According to MACE-MPA-0 (machine-learned potential), a GeO₄Ti(1 0 0) slab (space group Cmmm, No. 65) (6.4 Å thick film) has a surface energy of 0.35 J/m2.
According to r²SCAN, an In₂SSe(1 0 0) slab (space group Pmn2₁, No. 31) (8.2 Å thick film) (remark: doubtful: it includes the strain energy of another functional's geometry) has a surface energy of 0.50 J/m2.
At the PET-OMat-S (machine-learned potential) level, the (001) surface of GdN (space group Fm-3m) (12.2 Å film) shows a surface energy of 0.80 J/m2.
At the WC level, the (101) surface of Hf2Si (space group I4/mcm) (14.0 Å film) (remark: doubtful: it includes the strain energy of another functional's geometry) shows a surface energy of 2.45 J/m2.
At the rigid-ion Morse (force field) level, a tetragonal strontium titanate(1 0 0) slab (space group I4/mcm, No. 140) (8.3 Å thick film) (remark: doubtful) shows a surface energy of 1.62 J/m2.
According to GGA-PBE, a B27 titanium monosilicide(0 0 1) slab (12.5 Å thick film) has a surface energy of 2.42 J/m2.
According to SevenNet-l3i5 (machine-learned potential), the (1 0 0) facet of sodium iron arsenide (NaFeAs) (space group P4/nmm, No. 129) (9.8 Å thick film) has a surface energy of 0.60 J/m2.
According to GGA-PBEsol, a Si₆Ti₂W(0 0 1) slab (space group C222, No. 21) (19.4 Å thick film) has a surface energy of 2.21 J/m2.
At the r²SCAN level, a CN₂Ti₃(10-10) slab (space group P-3m1, No. 164) (10.5 Å thick film) shows a surface energy of 3.20 J/m2.
According to GGA-PBE, the (11-20) surface of RbLaO2 (space group R-3m) (7.5 Å film) has a surface energy of 0.66 J/m2.
According to GGA-PBE, the (100) surface of TiMo (space group Cmmm) (11.1 Å film) has a surface energy of 2.45 J/m2.
According to LDA, an As₅Ga₆P(0 1 0) slab (space group Cm, No. 8) (6.1 Å thick film) (remark: doubtful: it includes the strain energy of another functional's geometry) has a surface energy of 0.85 J/m2.
According to GGA-PBE, a CoGePtSi(1 0 0) slab (space group P2₁, No. 4) (4.8 Å thick film) has a surface energy of 0.70 J/m2.
According to r²SCAN+D3(BJ), a CdHgSTe(11-20) slab (space group P3m1, No. 156) (8.7 Å thick film) (remark: doubtful: it includes the strain energy of another functional's geometry) has a surface energy of 0.24 J/m2.
At the PBE+rVV10L level, the (1 0 1) facet of dinickel boride (Ni₂B) (space group I4/mcm, No. 140) (4.9 Å thick film) (remark: doubtful: it includes the strain energy of another functional's geometry) shows a surface energy of 2.58 J/m2.
At the SevenNet-l3i5 (machine-learned potential) level, an AuPt(1 1 0) slab (space group P4/mmm, No. 123) (5.9 Å thick film) shows a surface energy of 1.40 J/m2.
According to SevenNet-l3i5 (machine-learned potential), an ilmenite nickel titanate(0001) slab (9.0 Å thick film) has a surface energy of 1.58 J/m2.
According to MACE-MPA-0 (machine-learned potential), the (11-20) surface of CoCu (space group P-6m2) (8.6 Å film) has a surface energy of 1.82 J/m2.
At the GGA-PBE level, a Ca₂LiMg(1 1 0) slab (space group Fm-3m, No. 225) (8.4 Å thick film) shows a surface energy of 0.51 J/m2.
At the RPBE level, a wurtzite boron nitride(11-20) slab (12.8 Å thick film) (remark: doubtful: it includes the strain energy of another functional's geometry) shows a surface energy of 2.24 J/m2.
At the SevenNet-l3i5 (machine-learned potential) level, a CaGaGeH(11-20) slab (space group P3m1, No. 156) (8.3 Å thick film) shows a surface energy of 0.66 J/m2.
According to GGA-PBE, the (11-20) surface of LiScTe2 (space group R3m) (6.9 Å film) (remark: doubtful: it includes the strain energy of another functional's geometry) has a surface energy of 0.35 J/m2.
At the GGA-PBEsol level, a Cd₂SSe(11-20) slab (space group R3m, No. 160) (8.4 Å thick film) shows a surface energy of 0.36 J/m2.
According to GGA-PBEsol, a PbSSeZn(11-20) slab (space group P3m1, No. 156) (7.9 Å thick film) (remark: doubtful: it includes the strain energy of another functional's geometry) has a surface energy of 0.37 J/m2.
At the CHGNet 0.3.0 (machine-learned potential) level, the (110) surface of V2CB (space group P4/mmm) (6.3 Å film) shows a surface energy of 1.46 J/m2.
According to PW91, a CoNiSi₂(0 0 1) slab (space group P2₁, No. 4) (13.3 Å thick film) (remark: doubtful: it includes the strain energy of another functional's geometry) has a surface energy of 1.25 J/m2.
According to BLYP, a CoHfW(1 1 0) slab (space group Fmmm, No. 69) (6.4 Å thick film) (remark: doubtful: it includes the strain energy of another functional's geometry) has a surface energy of 1.99 J/m2.
At the MACE-MPA-0 (machine-learned potential) level, a hexagonal lanthanum oxide(0001) slab (space group P-3m1, No. 164) (18.5 Å thick film) shows a surface energy of 0.66 J/m2.
At the r²SCAN level, a hexagonal close-packed iridium(0001) slab (11.1 Å thick film) (remark: doubtful: it includes the strain energy of another functional's geometry) shows a surface energy of 2.29 J/m2.
According to PET-OMat-S (machine-learned potential), the (001) surface of IrPd2NiGe2 (space group P-4m2) (19.1 Å film) has a surface energy of 1.08 J/m2.
According to MACE-MPA-0 (machine-learned potential), an AsNi₂Sb(11-20) slab (space group P-6m2, No. 187) (5.6 Å thick film) has a surface energy of 0.91 J/m2.
At the GGA-PBE level, a Ge₂TaTi(0 1 0) slab (space group Amm2, No. 38) (7.5 Å thick film) (remark: doubtful: it includes the strain energy of another functional's geometry) shows a surface energy of 1.65 J/m2.